{"formula": "HfPo", "sg": "P63/mmc, hexagonal", "case": "(10-10) surface plane, slab thickness = 6.4 Å", "xc": "PET-MAD-S 1.6 (machine-learned potential)", "surface energy [J/m²]": 0.0}
{"formula": "AuCuIn4", "sg": "P4/mmm, tetragonal", "case": "(101) surface plane, slab thickness = 3.7 Å", "xc": "DFT-HSE06", "theoretical band gap [eV]": 0.0}
{"formula": "LaNi2SbC", "sg": "Cmcm", "xc": "DFT-r2SCAN", "density of states within about 0.4 eV of the Fermi level [states/eV per atom]": 0.718, "shear modulus (Hill average) [GPa]": 48.48, "Young's modulus (Hill average) [GPa]": 126.2, "Poisson's ratio (Hill average)": 0.301, "longitudinal speed of sound in a polycrystal [km/s]": 4.723, "transverse speed of sound in a polycrystal [km/s]": 2.520}
{"formula": "Cu2CdSiS4", "sg": "Pmn21, orthorhombic", "case": "substitutional Rh on the Cu site, substitution level 1/8", "xc": "DFT-r2SCAN", "lattice constant a [Å]": 7.602, "lattice constant b [Å]": 6.458, "lattice constant c [Å]": 6.268, "mean distance from the doped site to its 4 nearest neighbours [Å]": 2.401, "change in volume per atom [%]": 0.602}
{"formula": "anatase (titania)", "case": "substitutional Pd on the Ti site, 5.56% Pd doping", "xc": "DFT-HSE06", "theoretical widest gap near the Fermi level [eV]": 3.313, "theoretical gap between filled and empty levels [eV]": 3.313, "measured": "undoped TiO2 (anatase, I41/amd): band gap = 3.2 eV (bulk value)"}
{"formula": "BaNiGa2", "sg": "Cmcm, orthorhombic", "case": "(001) surface plane, slab thickness = 7.1 Å", "xc": "DFT-PBEsol", "density of states within about 0.2 eV of the Fermi level [states/eV per atom]": 0.594}
{"formula": "Ca2Sn2AsP", "case": "(110) film, about 12 Å thick", "xc": "DFT (LDA)", "work function [eV]": 4.1}
{"formula": "ZrGa2Al", "sg": "I-4m2, tetragonal", "case": "(100) surface plane, slab thickness = 5.8 Å", "xc": "DFT-PBEsol", "theoretical band gap [eV]": 0.0}
{"formula": "cobalt digermanide (CoGe2)", "case": "slab cut parallel to the (100) plane, roughly 7 angstroms thick", "xc": "DFT-HSE06", "work function [eV]": 4.7}
{"formula": "magnesium boron nitride (Mg3BN3)", "sg": "P4/mmm, tetragonal", "case": "substitutional Mn on the Mg site (5-fold site), substitution level 1/24", "xc": "DFT-HSE06", "theoretical widest gap near the Fermi level [eV]": 1.354, "theoretical gap between filled and empty levels [eV]": 1.354, "net spin moment of the cell [μB]": 5, "largest spin moment on one atom [μB]": 4.083}
{"formula": "EuB3O6", "sg": "C2/c", "case": "neutral O vacancy (site 2 of 3), 40-atom cell", "xc": "HSE03", "net spin moment of the cell [μB]": 26, "largest spin moment on one atom [μB]": 6.518}
{"formula": "Hf3TiBi2P2", "sg": "P3m1", "xc": "r²SCAN+SOC", "energy of formation [eV per atom]": -0.9}
{"formula": "LaRhNiSnAs", "sg": "P4/nmm, tetragonal", "xc": "r²SCAN+rVV10", "energy of formation [eV per atom]": -0.9}
{"formula": "Hf3Zr2VN6", "sg": "P4mm, tetragonal", "case": "neutral vacant vanadium site, 48 atoms/cell", "xc": "PBEsol+DMFT", "remark": "not the ground state", "largest lasting moment of a d shell in the paramagnet [μB]": 2.358, "largest instantaneous moment of a d shell [μB]": 2.674}
{"formula": "SrCaPt", "sg": "F-43m, cubic", "case": "neutral vacant Pt site, pure-element reservoirs, 48-atom supercell", "xc": "PET-OMat-S (machine-learned potential)", "defect formation energy [eV]": 2.3}
{"formula": "RhCu4Al5", "sg": "P4/m, tetragonal", "case": "(110) surface plane, slab thickness = 13.9 Å", "xc": "DFT-PBEsol", "work function [eV]": 4.3}
{"formula": "Ti6Rh7Al16", "sg": "Fm-3m, cubic", "case": "substitutional Cu on the Rh site (site 1 of 2), substitution level 1/7", "xc": "DFT-PBEsol", "density of states within about 0.4 eV of the Fermi level [states/eV per atom]": 0.445}
{"formula": "ordered Ge0.5Si0.5O2", "sg": "Cmmm, orthorhombic", "case": "substitutional Br on the O site (next to 1 Ge and 2 Si), substitution level 1/16", "xc": "DFT (LDA)", "remark": "doubtful: the moment doesn't fit the electron count, so bands are partly filled on this k-mesh", "net spin moment of the cell [μB]": 0.553, "largest spin moment on one atom [μB]": 0.146}
{"formula": "Mg4ScRh5", "sg": "P4/mmm, tetragonal", "case": "(110) surface plane, slab thickness = 6.6 Å", "xc": "DFT-PBEsol", "surface energy [J/m²]": 1.8}
{"formula": "ordered CdSe0.5Te0.5", "sg": "I-42d, tetragonal", "case": "(110) surface plane, slab thickness = 8.9 Å", "xc": "r²SCAN+D3(BJ)", "ionization potential [eV]": 5.8}
{"formula": "KTlO2", "sg": "R-3m, rhombohedral", "case": "(11-20) surface plane, slab thickness = 8.6 Å", "xc": "DFT-HSE06", "ionization potential [eV]": 5.3}
{"formula": "In8GaBi2", "sg": "Immm, orthorhombic", "case": "(001) surface plane, slab thickness = 8.1 Å", "xc": "DFT-HSE06", "remark": "doubtful: it includes the strain energy of another functional's geometry", "surface energy [J/m²]": 0.4}
{"formula": "Ca2CuAl3", "sg": "P63/mmc, hexagonal", "xc": "SevenNet-l3i5 (machine-learned potential)", "elastic constant C44 [GPa]": 25.70, "Poisson's ratio (Hill average)": 0.305, "longitudinal speed of sound in a polycrystal [km/s]": 5.518, "transverse speed of sound in a polycrystal [km/s]": 2.923, "elastic Debye temperature [K]": 356.2}
{"formula": "Ge3BiGaTe6", "sg": "Cm, monoclinic", "xc": "DFT-HSE06", "remark": "doubtful: the average over energy may be far from the value at the Fermi level itself, and can even change the other way", "density of states within about 0.4 eV of the Fermi level [states/eV per atom]": 0.279}